First-principles data

According to r2SCAN+rVV10, ordered HfSSe0.5Te0.5 (Cm, No. 8) (Cm ordered phase, 30% dissimilar pairs) (remark: doubtful: a label or description may not fit the structure that was computed) has an energy relative to the Pm ordering with 60% unlike pairs of -5.758 meV per atom.